Simulation summary

## Ta3Ti4C4N3 (space group R-3m)
r2SCAN results
net spin moment: 0.00 μB/atom

## Ga2In2ZnAs4Te (space group R3m)
r2SCAN+rVV10 results
net spin moment: 0.00 μB/atom

## V4Hf3N8 (space group P63/mmc)
r2SCAN results
net spin moment: 0.00 μB/atom

## Zr4Hf3GeO16 (space group P-4)
HSE06 results
net spin moment: 0.00 μB/atom

## V2CH2 (space group P-3m1)
PBEsol results
net spin moment: 0.00 μB/atom

## Tc16Zr4MgSc3 (space group P3m1)
r2SCAN results
net spin moment: 0.00 μB/atom

## IrOs2Re4 (space group P63/mmc)
r2SCAN results
net spin moment: 0.00 μB/atom

## InZr2C (space group R-3m)
r2SCAN results
net spin moment: 0.00 μB/atom

## D03 WTa3
r2SCAN results
net spin moment: 0.00 μB/atom

## InSbSeS2 (space group Pnma)
r2SCAN+rVV10 results
net spin moment: 0.00 μB/atom

## Ti5ZrN6 (space group C2/m)
r2SCAN results
net spin moment: 0.00 μB/atom

## K2PdP2 (space group Cmcm)
r2SCAN+rVV10 results
remark: the magnetic order is undecided
net spin moment: 0.13 μB/atom